DFT results

According to HSE, the lead aluminum sulfide PbAl2S4 in #125 has a calculated bandgap of 2.88 eV.
According to GGA-PBEsol, the (001) surface of iridium indium oxide IrInO4 in #13 (5.3 Å slab) has a calculated bandgap of 0.00 eV.
According to HSE06+D3, a freestanding sheet of titanium palladium sulfide Ti2PdS6 in #2 (3 ML) has a calculated bandgap of 1.06 eV.
At the HSE level, the intermetallic Ta5Cr (010) surface in #65 (13.6 Å slab) shows a calculated bandgap of 0.00 eV.
According to HSE, intermetallic Ti3Ir2Pt in #123 has a calculated bandgap of 0.00 eV.
According to HSE, a (11-20)-oriented slab of zirconium tungsten vanadium carbide Zr2WVC4 (roughly 8 Å in thickness, outermost Zr sites occupied by Nb) has a calculated bandgap of 0.00 eV.
At the GGA-PBEsol level, RbNa2SbO4 in #23 shows a calculated bandgap of 2.60 eV.
According to HSE, the D019 Fe3Ga (10-10) surface (8.8 Å slab) has a calculated bandgap of 0.00 eV.
According to HSE, the (11-20) surface of CaScCu2Ge2 in P-3m1 (8.4 Å film) has a calculated bandgap of 0.00 eV.
At the r²SCAN level, a (110)-oriented slab of intermetallic Cu4Al (thickness ≈ 12 Å, indexed as {210} in the underlying cubic cell, Ni substituted for the outermost Cu) shows a calculated bandgap of 0.00 eV.
At the r²SCAN level, the intermetallic Ag4Cu (100) surface in #63 (4.0 Å slab) shows a calculated bandgap of 0.00 eV.
At the r²SCAN level, the (001) surface of palladium nickel sulfide PdNi4S8 in #216 (14.2 Å slab) shows a calculated bandgap of 0.00 eV.